ZrTaNb₂Ge₂ (space group P4mm) was studied in DFT-PBEsol, where its density of states within about 0.2 eV of the Fermi level equals 0.416 states/eV per atom, its elastic constant C11 equals 212.6 GPa, its elastic constant C12 equals 214.2 GPa, its elastic constant C13 equals 95.58 GPa, its elastic constant C33 equals 359.6 GPa and its elastic constant C44 equals 54.20 GPa.
Within DFT-r2SCAN, InAlP2 (space group R3m) (+3% biaxial strain in the (11-20) plane) is found to have a volume of 24.0 Å³ per atom.
Within HSE12s, PdPbF₆ (space group R3̄) (remark: doubtful: it relaxed to a cell whose proportions differ from the given one's by over 8%) is found to have a calculated band gap of 3.50 eV.
In₂GaPAs₂ (space group I4̄m2) was studied in HISS, where its calculated smallest direct gap equals 1.189 eV.
Within DFT (LDA), CGe (space group Pmm2) (remark: doubtful) is found to have a density of states within about 0.2 eV of the Fermi level of 0.103 states/eV per atom.
ScAl₅N₆ (space group P4̄m2) was studied in PET-OMat-S (machine-learned potential) (remark: without LO-TO splitting), where its top optical phonon equals 805 cm⁻¹.
Within DFT-r2SCAN, CuIn4Sb4S (space group R3m) (on the lattice of CdIn4Sb4S) is found to have a lowest optical phonon at the zone centre (negative if imaginary) of -112.8 cm⁻¹.
Within DFT-r2SCAN, YCo₂Ge₂ (space group I4/mmm) (+1.5% equibiaxial strain in (001)) is found to have a lowest optical phonon at the zone centre (negative if imaginary) of 139.3 cm⁻¹.